Simulation summary

## copper [Fm3̄m, no. 225], isolated [110] wire in vacuum, 1.57 nm in diameter,, 43-atom repeat unit, axial transport at 300 K
RPBE on rescaled r2SCAN geometries results
remark: not checked against measurements
conductance in the ballistic limit (Fermi energy shifted by -0.2 eV): 27.1 G₀
conductance in the ballistic limit (Fermi energy shifted by -0.1 eV): 27.7 G₀
conductance in the ballistic limit (Fermi energy shifted by +0.1 eV): 28.9 G₀
conductance in the ballistic limit (Fermi energy shifted by +0.2 eV): 29.4 G₀

## tungsten monocarbide [P6̄m2, no. 187], isolated [101̄0] wire in vacuum, 0.46 nm in diameter,, 8 atoms/cell, cell formula W₄C₄, 300 K, I ∥ wire axis
PBEsol + non-self-consistent spin-orbit coupling on rescaled r2SCAN geometries results
remark: not checked against measurements; partly reconstructed from the ideal cut; gapped, so only thermal carriers conduct and the value is very unsure
ballistic conductance Gb: 0.0012 G₀
ballistic Landauer conductance per cross-sectional area G/A: 0.0006 ×10¹⁵ S/m²
per-area ballistic conductance ratio (G/A)/(G/A)_bulk: 0.0019
conductivity relative to bulk at the same constant relaxation time: 0.0005

## iridium monosilicide [Pnma, no. 62], isolated [100] wire in vacuum, 0.44 nm in diameter,, 6 atoms/cell, cell formula Ir₃Si₃, 300 K, I ∥ wire axis
RPBE on rescaled r2SCAN geometries results
remark: not checked against measurements; partly reconstructed from the ideal cut; gapped, so only thermal carriers conduct and the value is very unsure
ballistic conductance Gb: 0.216 G₀
ballistic Landauer conductance per cross-sectional area G/A: 0.107 ×10¹⁵ S/m²
per-area ballistic conductance ratio (G/A)/(G/A)_bulk: 0.542
conductivity relative to bulk at the same constant relaxation time: 0.421
G↑/(G↑ + G↓) in the ballistic limit (↑ = majority spin): 48 %

## NiSi2 [Fm-3m], free-standing 0.43 nm diameter [100] nanowire, 6 atoms per repeat, as Ni2Si4, 300 K, current along the wire
r2SCAN meta-GGA results
remark: not checked against measurements; partly reconstructed from the ideal cut
conductance in the ballistic limit (Fermi energy shifted by -0.2 eV): 1.00 G₀
conductance in the ballistic limit (Fermi energy shifted by -0.1 eV): 0.666 G₀
conductance in the ballistic limit (Fermi energy shifted by +0.1 eV): 0.837 G₀
conductance in the ballistic limit (Fermi energy shifted by +0.2 eV): 1.94 G₀

## Nb [Im-3m], free-standing 0.63 nm diameter [110] nanowire, 8 atoms per repeat, 300 K, current along the wire
PBEsol on rescaled r2SCAN geometries results
remark: not checked against measurements; very sensitive to the Fermi level
ballistic conductance Gb: 3.08 G₀
ballistic Landauer conductance per cross-sectional area G/A: 0.783 ×10¹⁵ S/m²
per-area ballistic conductance ratio (G/A)/(G/A)_bulk: 0.409
conductivity relative to bulk at the same constant relaxation time: 0.259

## dipalladium silicide [P6̄2m, no. 189], isolated [21̄1̄0] wire in vacuum, 0.47 nm in diameter,, 8 atoms/cell, cell formula Pd₅Si₃, 300 K, I ∥ wire axis
RPBE on rescaled r2SCAN geometries results
remark: not checked against measurements; partly reconstructed from the ideal cut; functionals differ widely on its moments
conductance in the ballistic limit (Fermi energy shifted by -0.2 eV): 2.28 G₀
conductance in the ballistic limit (Fermi energy shifted by -0.1 eV): 1.97 G₀
conductance in the ballistic limit (Fermi energy shifted by +0.1 eV): 1.60 G₀
conductance in the ballistic limit (Fermi energy shifted by +0.2 eV): 1.45 G₀

## RhSi [P213], free-standing 0.59 nm diameter [110] nanowire, 14 atoms per repeat, as Rh7Si7, 300 K, current along the wire
PBEsol on rescaled r2SCAN geometries results
remark: not checked against measurements
ballistic conductance Gb: 1.63 G₀
ballistic Landauer conductance per cross-sectional area G/A: 0.466 ×10¹⁵ S/m²
per-area ballistic conductance ratio (G/A)/(G/A)_bulk: 4.63
conductivity relative to bulk at the same constant relaxation time: 3.83

## Ir [Fm-3m], free-standing 0.82 nm diameter [110] nanowire, 10 atoms per repeat, 300 K, current along the wire
r2SCAN meta-GGA results
remark: not checked against measurements; magnetic here, unlike the bulk, perhaps spuriously; functionals differ widely on its moments
conductance in the ballistic limit (Fermi energy shifted by -0.2 eV): 12.6 G₀
conductance in the ballistic limit (Fermi energy shifted by -0.1 eV): 11.9 G₀
conductance in the ballistic limit (Fermi energy shifted by +0.1 eV): 11.5 G₀
conductance in the ballistic limit (Fermi energy shifted by +0.2 eV): 11.4 G₀

## copper dialuminide [I4/mcm, no. 140], isolated [001] wire in vacuum, 0.96 nm in diameter,, 24 atoms/cell, cell formula Al₁₆Cu₈, 300 K, I ∥ wire axis
RPBE on rescaled r2SCAN geometries results
remark: not checked against measurements; partly reconstructed from the ideal cut; very sensitive to the Fermi level
ballistic conductance Gb: 5.37 G₀
ballistic Landauer conductance per cross-sectional area G/A: 0.556 ×10¹⁵ S/m²
per-area ballistic conductance ratio (G/A)/(G/A)_bulk: 0.493
conductivity relative to bulk at the same constant relaxation time: 0.251

## tungsten silicide [I4/mmm, no. 139], isolated [110] wire in vacuum, 0.82 nm in diameter,, 18 atoms/cell, cell formula W₆Si₁₂, 300 K, I ∥ wire axis
PBEsol on rescaled r2SCAN geometries results
remark: not checked against measurements; partly reconstructed from the ideal cut
ballistic conductance Gb: 4.99 G₀
ballistic Landauer conductance per cross-sectional area G/A: 0.729 ×10¹⁵ S/m²
per-area ballistic conductance ratio (G/A)/(G/A)_bulk: 5.30
conductivity relative to bulk at the same constant relaxation time: 2.78

## tantalum monoarsenide [I4₁md, no. 109], isolated [110] wire in vacuum, 0.6 nm in diameter,, 8 atoms/cell, cell formula Ta₄As₄, 300 K, I ∥ wire axis
RPBE on rescaled r2SCAN geometries results
remark: not checked against measurements; partly reconstructed from the ideal cut
conductance in the ballistic limit (Fermi energy shifted by -0.2 eV): 3.01 G₀
conductance in the ballistic limit (Fermi energy shifted by -0.1 eV): 3.00 G₀
conductance in the ballistic limit (Fermi energy shifted by +0.1 eV): 3.00 G₀
conductance in the ballistic limit (Fermi energy shifted by +0.2 eV): 2.93 G₀

## tantalum mononitride [P6̄m2, no. 187], isolated [0001] wire in vacuum, 0.87 nm in diameter,, 16 atoms/cell, cell formula Ta₈N₈, 300 K, I ∥ wire axis
r2SCAN meta-GGA results
remark: not checked against measurements; magnetic here, unlike the bulk, perhaps spuriously; another spin state competes
conductance in the ballistic limit (Fermi energy shifted by -0.2 eV): 4.66 G₀
conductance in the ballistic limit (Fermi energy shifted by -0.1 eV): 4.44 G₀
conductance in the ballistic limit (Fermi energy shifted by +0.1 eV): 4.16 G₀
conductance in the ballistic limit (Fermi energy shifted by +0.2 eV): 5.43 G₀

## cobalt metal [Fm3̄m, no. 225], isolated [110] wire in vacuum, 0.61 nm in diameter,, 7-atom repeat unit, axial transport at 300 K
r2SCAN on rescaled PBEsol geometries results
remark: not checked against measurements; a lower magnetic state may have been missed
ballistic conductance Gb: 5.48 G₀
ballistic Landauer conductance per cross-sectional area G/A: 1.39 ×10¹⁵ S/m²
per-area ballistic conductance ratio (G/A)/(G/A)_bulk: 1.07
conductivity relative to bulk at the same constant relaxation time: 1.09
G↑/(G↑ + G↓) in the ballistic limit (↑ = majority spin): 55 %

## tantalum metal [Im3̄m, no. 229], isolated [100] wire in vacuum, 0.46 nm in diameter,, 3-atom repeat unit, axial transport at 300 K
PBEsol + non-self-consistent spin-orbit coupling on rescaled r2SCAN geometries results
remark: not checked against measurements; functionals differ widely on its moments; very sensitive to the Fermi level
ballistic conductance Gb: 2.26 G₀
ballistic Landauer conductance per cross-sectional area G/A: 1.08 ×10¹⁵ S/m²
per-area ballistic conductance ratio (G/A)/(G/A)_bulk: 0.581
conductivity relative to bulk at the same constant relaxation time: 0.410

## Al3Sc [Pm-3m], free-standing 1.73 nm diameter [100] nanowire, 56 atoms per repeat, as Al42Sc14, 300 K, current along the wire
r2SCAN meta-GGA results
remark: not checked against measurements
conductance in the ballistic limit (Fermi energy shifted by -0.2 eV): 10.4 G₀
conductance in the ballistic limit (Fermi energy shifted by -0.1 eV): 10.2 G₀
conductance in the ballistic limit (Fermi energy shifted by +0.1 eV): 9.52 G₀
conductance in the ballistic limit (Fermi energy shifted by +0.2 eV): 11.4 G₀

## moly disilicide [I4/mmm, no. 139], isolated [001] wire in vacuum, 0.77 nm in diameter,, 27 atoms/cell, cell formula Mo₉Si₁₈, 300 K, I ∥ wire axis
PBEsol on rescaled r2SCAN geometries results
remark: not checked against measurements
conductance in the ballistic limit (Fermi energy shifted by -0.2 eV): 6.59 G₀
conductance in the ballistic limit (Fermi energy shifted by -0.1 eV): 7.21 G₀
conductance in the ballistic limit (Fermi energy shifted by +0.1 eV): 4.87 G₀
conductance in the ballistic limit (Fermi energy shifted by +0.2 eV): 4.61 G₀

## ruthenium metal [P6₃/mmc, no. 194], isolated [0001] wire in vacuum, 0.49 nm in diameter,, 6-atom repeat unit, axial transport at 300 K
PBEsol on rescaled r2SCAN geometries results
remark: not checked against measurements
conductance in the ballistic limit (Fermi energy shifted by -0.2 eV): 4.57 G₀
conductance in the ballistic limit (Fermi energy shifted by -0.1 eV): 4.00 G₀
conductance in the ballistic limit (Fermi energy shifted by +0.1 eV): 3.99 G₀
conductance in the ballistic limit (Fermi energy shifted by +0.2 eV): 3.99 G₀

## AlPt [P2₁3, no. 198], isolated [111] wire in vacuum, 1.18 nm in diameter,, 64 atoms/cell, cell formula Al₃₂Pt₃₂, 300 K, I ∥ wire axis
PBEsol on rescaled r2SCAN geometries results
remark: not checked against measurements; the k-mesh may miscount a channel
ballistic conductance Gb: 3.32 G₀
ballistic Landauer conductance per cross-sectional area G/A: 0.235 ×10¹⁵ S/m²
per-area ballistic conductance ratio (G/A)/(G/A)_bulk: 1.13
conductivity relative to bulk at the same constant relaxation time: 0.439

## elemental silver [Fm3̄m, no. 225], isolated [110] wire in vacuum, 1.32 nm in diameter,, 23-atom repeat unit, axial transport at 300 K
RPBE on rescaled r2SCAN geometries results
remark: not checked against measurements
conductance in the ballistic limit (Fermi energy shifted by -0.2 eV): 16.9 G₀
conductance in the ballistic limit (Fermi energy shifted by -0.1 eV): 16.8 G₀
conductance in the ballistic limit (Fermi energy shifted by +0.1 eV): 16.8 G₀
conductance in the ballistic limit (Fermi energy shifted by +0.2 eV): 16.2 G₀

## rhodium aluminide [Pm3̄m, no. 221], isolated [111] wire in vacuum, 0.81 nm in diameter,, 20 atoms/cell, cell formula Al₁₀Rh₁₀, 300 K, I ∥ wire axis
r2SCAN meta-GGA results
remark: not checked against measurements
ballistic conductance Gb: 3.21 G₀
ballistic Landauer conductance per cross-sectional area G/A: 0.485 ×10¹⁵ S/m²
per-area ballistic conductance ratio (G/A)/(G/A)_bulk: 1.16
conductivity relative to bulk at the same constant relaxation time: 0.603

## titanium trialuminide [I4/mmm, no. 139], isolated [001] wire in vacuum, 0.61 nm in diameter,, D022 structure, 16 atoms per repeat, as Al12Ti4, 300 K, current along the wire
PBEsol on rescaled r2SCAN geometries results
remark: not checked against measurements; partly reconstructed from the ideal cut
conductance in the ballistic limit (Fermi energy shifted by -0.2 eV): 2.08 G₀
conductance in the ballistic limit (Fermi energy shifted by -0.1 eV): 1.77 G₀
conductance in the ballistic limit (Fermi energy shifted by +0.1 eV): 2.43 G₀
conductance in the ballistic limit (Fermi energy shifted by +0.2 eV): 2.56 G₀

## NiAl [Pm-3m], free-standing 0.61 nm diameter [110] nanowire, 10 atoms per repeat, as Al5Ni5, 300 K, current along the wire
PBEsol on rescaled r2SCAN geometries results
remark: not checked against measurements; functionals differ widely on its moments; its moments gain little, and may vanish with more k-points
conductance in the ballistic limit (Fermi energy shifted by -0.2 eV): 3.64 G₀
conductance in the ballistic limit (Fermi energy shifted by -0.1 eV): 3.69 G₀
conductance in the ballistic limit (Fermi energy shifted by +0.1 eV): 4.73 G₀
conductance in the ballistic limit (Fermi energy shifted by +0.2 eV): 4.09 G₀

## Rh [Fm-3m], free-standing 0.64 nm diameter [100] nanowire, 9 atoms per repeat, 300 K, current along the wire
PBEsol on rescaled r2SCAN geometries results
remark: not checked against measurements; functionals differ widely on its moments; very sensitive to the Fermi level
ballistic conductance Gb: 2.47 G₀
ballistic Landauer conductance per cross-sectional area G/A: 0.595 ×10¹⁵ S/m²
per-area ballistic conductance ratio (G/A)/(G/A)_bulk: 0.248
conductivity relative to bulk at the same constant relaxation time: 0.0495

## niobium monoarsenide [I4₁md, no. 109], isolated [100] wire in vacuum, 0.81 nm in diameter,, 10 atoms/cell, cell formula Nb₅As₅, 300 K, I ∥ wire axis
RPBE on rescaled r2SCAN geometries results
remark: not checked against measurements; very sensitive to the Fermi level
conductance in the ballistic limit (Fermi energy shifted by -0.2 eV): 3.22 G₀
conductance in the ballistic limit (Fermi energy shifted by -0.1 eV): 2.06 G₀
conductance in the ballistic limit (Fermi energy shifted by +0.1 eV): 3.80 G₀
conductance in the ballistic limit (Fermi energy shifted by +0.2 eV): 3.96 G₀

## Pt [Fm-3m], free-standing 1.48 nm diameter [100] nanowire, 45 atoms per repeat, 300 K, current along the wire
DFT (PBEsol) results
remark: not checked against measurements; the k-mesh may miscount a channel
ballistic conductance Gb: 22.4 G₀
ballistic Landauer conductance per cross-sectional area G/A: 1.00 ×10¹⁵ S/m²
per-area ballistic conductance ratio (G/A)/(G/A)_bulk: 0.460
conductivity relative to bulk at the same constant relaxation time: 0.187

## dimolybdenum nitride [I4₁/amd, no. 141], isolated [100] wire in vacuum, 0.8 nm in diameter,, 18 atoms/cell, cell formula Mo₁₂N₆, 300 K, I ∥ wire axis
PBEsol + non-self-consistent spin-orbit coupling on rescaled r2SCAN geometries results
remark: not checked against measurements; partly reconstructed from the ideal cut
conductance in the ballistic limit (Fermi energy shifted by -0.2 eV): 6.65 G₀
conductance in the ballistic limit (Fermi energy shifted by -0.1 eV): 5.84 G₀
conductance in the ballistic limit (Fermi energy shifted by +0.1 eV): 3.87 G₀
conductance in the ballistic limit (Fermi energy shifted by +0.2 eV): 4.81 G₀

## nickel monosilicide [Pnma, no. 62], isolated [010] wire in vacuum, 1.65 nm in diameter,, 60 atoms/cell, cell formula Ni₃₀Si₃₀, 300 K, I ∥ wire axis
RPBE on rescaled r2SCAN geometries results
remark: not checked against measurements; partly reconstructed from the ideal cut
conductance in the ballistic limit (Fermi energy shifted by -0.2 eV): 16.5 G₀
conductance in the ballistic limit (Fermi energy shifted by -0.1 eV): 15.7 G₀
conductance in the ballistic limit (Fermi energy shifted by +0.1 eV): 15.0 G₀
conductance in the ballistic limit (Fermi energy shifted by +0.2 eV): 13.7 G₀

## AlIr [Pm3̄m, no. 221], isolated [111] wire in vacuum, 1.56 nm in diameter,, 74 atoms/cell, cell formula Al₃₇Ir₃₇, 300 K, I ∥ wire axis
PBEsol + non-self-consistent spin-orbit coupling on rescaled r2SCAN geometries results
remark: not checked against measurements; the k-mesh may miscount a channel
ballistic conductance Gb: 6.29 G₀
ballistic Landauer conductance per cross-sectional area G/A: 0.255 ×10¹⁵ S/m²
per-area ballistic conductance ratio (G/A)/(G/A)_bulk: 0.822
conductivity relative to bulk at the same constant relaxation time: 0.197

## cobalt monoaluminide [Pm3̄m, no. 221], isolated [111] wire in vacuum, 0.42 nm in diameter,, 6 atoms/cell, cell formula Al₃Co₃, 300 K, I ∥ wire axis
RPBE on rescaled PBEsol geometries results
remark: not checked against measurements
conductance in the ballistic limit (Fermi energy shifted by -0.2 eV): 2.59 G₀
conductance in the ballistic limit (Fermi energy shifted by -0.1 eV): 3.34 G₀
conductance in the ballistic limit (Fermi energy shifted by +0.1 eV): 3.47 G₀
conductance in the ballistic limit (Fermi energy shifted by +0.2 eV): 3.10 G₀

## molybdenum [Im3̄m, no. 229], isolated [111] wire in vacuum, 0.94 nm in diameter,, 12-atom repeat unit, axial transport at 300 K
RPBE on rescaled r2SCAN geometries results
remark: not checked against measurements; functionals differ widely on its moments; the k-mesh may miscount a channel
conductance in the ballistic limit (Fermi energy shifted by -0.2 eV): 10.7 G₀
conductance in the ballistic limit (Fermi energy shifted by -0.1 eV): 11.3 G₀
conductance in the ballistic limit (Fermi energy shifted by +0.1 eV): 11.9 G₀
conductance in the ballistic limit (Fermi energy shifted by +0.2 eV): 14.9 G₀

## titanium monoaluminide [P4/mmm, no. 123], isolated [110] wire in vacuum, 0.6 nm in diameter,, indices of the four-atom cell, 5 atoms per repeat, as Al3Ti2, 300 K, current along the wire
RPBE on rescaled r2SCAN geometries results
remark: not checked against measurements
ballistic conductance Gb: 2.99 G₀
ballistic Landauer conductance per cross-sectional area G/A: 0.794 ×10¹⁵ S/m²
per-area ballistic conductance ratio (G/A)/(G/A)_bulk: 0.942
conductivity relative to bulk at the same constant relaxation time: 0.852
G↑/(G↑ + G↓) in the ballistic limit (↑ = majority spin): 28 %

## zirconium mononitride [Fm3̄m, no. 225], isolated [111] wire in vacuum, 0.44 nm in diameter,, 10 atoms/cell, cell formula Zr₅N₅, 300 K, I ∥ wire axis
r2SCAN meta-GGA results
remark: not checked against measurements; magnetic here, unlike the bulk, perhaps spuriously; gapped, so only thermal carriers conduct and the value is very unsure
ballistic conductance Gb: 0.000 G₀
ballistic Landauer conductance per cross-sectional area G/A: 0.000 ×10¹⁵ S/m²
per-area ballistic conductance ratio (G/A)/(G/A)_bulk: 0.000
conductivity relative to bulk at the same constant relaxation time: 0.000